[DD-r²SCANH] CCl3F3Ge [C2/m], +3% uniaxial strain along [100], other dimensions held: computed band gap = 9.4 eV
[HSE06] MnCoNi14 [Amm2], -3.6% uniaxial strain along [010], other dimensions held: computed band gap = 0.0 eV
[HSE06] ordered Sc3Te0.5Se0.5 [Amm2], +1% biaxial strain in the (001) plane: computed band gap = 0.0 eV
[DD-r²SCANH] CsBrF2 [R-3m], on the lattice of CsClF2: computed band gap = 7.8 eV
[LAK] Cd6SiO8 [Fm-3m], at 2 GPa: computed band gap = 0.7 eV
[r2SCAN] MnCo2Al3 [I4/mmm] (remark: doubtful): computed band gap = 0.0 eV
[HSE06+D3(BJ)] W2SnS6 [P3m1] (remark: doubtful): computed band gap = 0.4 eV
[LDA] Sr2ZrTaO6 [Fm-3m], -1% uniaxial strain along [110]: computed band gap = 0.0 eV
[HSE06] CuCr2Se4 [Fd-3m], -2.25% uniaxial strain along [111]: computed band gap = 0.0 eV; vs measured: unstrained CuCr2Se4 (spinel, Fd-3m): band gap = 0 eV (metallic, no gap)
[TM] Sc6TeO12 [R-3], at 8 GPa: computed band gap = 4.2 eV
[vdW-DF-C09] Y6AsBi3Sb2 [C2], +3% uniaxial strain along [100], other dimensions held: computed band gap = 0.0 eV
[LDA (VWN)] KOsO3 [Pm-3m]: computed band gap = 0.0 eV
[HSE06] ordered MgS0.25Se0.75 [Amm2], +3.6% biaxial strain in the (001) plane, other dimensions held: computed band gap = 3.3 eV
[LDA (VWN)] L12 Fe3Ga, +1.5% uniaxial strain along [111]: computed band gap = 0.0 eV
[v2-sregTM] Mn5Si2Al [I4/mmm]: computed band gap = 0.0 eV
[PBEsol+DMFT] Fe3CoPt2 [P2/m], -3.6% biaxial strain in the (010) plane: computed band gap = 0.0 eV